{"compound": "Ni2GeO4", "space_group": "Fd-3m", "system": "at 4 GPa", "method": "PET-OMat-S (machine-learned potential)", "mean atomic volume [Å³ per atom]": 10.0}
{"compound": "CaZn2", "space_group": "Imma", "method": "optB88-vdW", "calculated VBM–CBM gap [eV]": 0.00}
{"compound": "Br3I2In3Tl2", "space_group": "C2/m", "method": "sX-LDA", "calculated VBM–CBM gap [eV]": 1.47}
{"compound": "AgCdCuS4Sn", "space_group": "I-4", "method": "DFT-r2SCAN", "mean atomic volume [Å³ per atom]": 22.8}